Computed values

Crystal, Space group, Case, Theory, Remark, Result
Pt, -, -1.2% uniaxial strain along [001], MN15-L, -, D(E) averaged from about 0.2 eV below to about 0.2 eV above EF 1.732 states/eV per atom; mean Fermi velocity ⟨vF⟩ 4.218 10⁵ m/s
Ti2Pd2GaSb, Ama2, at 5 GPa, r2SCAN meta-GGA, -, direction-averaged hole mass mh (harmonic mean) 0.932 mₑ
monoclinic Ca2Pd2Sn3Pb, "Cm, no. 8", -, v2-sregTM, -, D(E) averaged from about 0.2 eV below to about 0.2 eV above EF 0.374 states/eV per atom
orthorhombic GaVO4, "Cmmm, no. 65", on the lattice of GaTaO4, DD-RSH-CAM, -, calculated band gap Eg 2.24 eV
MgSnSeTe, P63mc, -, HSE06 hybrid DFT, -, conduction-band effective mass 0.33 mₑ
Ag9Pd, P4/m, -, MVS, -, D(E) averaged from about 0.2 eV below to about 0.2 eV above EF 0.243 states/eV per atom
NiGeO3, R32, R32 order with 75% unlike pairs, r²SCAN+rVV10, -, maximum atom-resolved spin moment 1.667 μB
orthorhombic NiPt3Se4, "Fmmm, no. 69", -, HSE06 hybrid DFT, doubtful, calculated lowest direct band-gap energy E_dir 0.862 eV